Q: What does PBEsol give for the (001) surface of CoPt2 [I41/amd] (17.2 Å film)?
A: The surface energy γ is 2.78 J m⁻².

Q: What does PBEsol give for Sc<sub>2</sub>Cu<sub>2</sub>Zn<sub>3</sub> [No. 12]?
A: The cell volume per atom is 15.4 Å³ per atom.

Q: What does PBEsol give for Ti<sub>35</sub>Sn [No. 191]?
A: The electronic density of states near the Fermi level (within about 0.4 eV) is 1.135 states/eV per atom.

Task: estimate the HSE06 result for a (11-20) slab of Ba<sub>2</sub>H<sub>3</sub>I [No. 164] (slab thickness = 6.7 Å).
Answer: computed E<sub>g</sub>^dir 3.458 eV

Q: What does HISS give for a thin film exposing the (001) face of HfZr<sub>2</sub>Rh<sub>3</sub> (thickness: approx. 15 Å, indexing: ordered cell, substitution: Ir for outermost Rh)?
A: The computed band gap is 0.00 eV.

Task: estimate the r2SCAN+D3(BJ) result for Bi replacing Te (Bi<sub>Te</sub>) (site 1 of 4) in InAl<sub>3</sub>Te<sub>4</sub> [No. 186] (1 out of 24).
Answer: substitution energy E<sub>sub</sub> 1.74 eV

Task: estimate the r2SCAN result for CsKSc<sub>2</sub>Te<sub>4</sub> [No. 12].
Answer: E<sub>f</sub> -1.47 eV per atom

Q: What does HSE06 give for Ti<sub>2</sub>NiAl<sub>3</sub> [No. 194]?
A: The net magnetization is 0.49 Bohr magnetons per atom.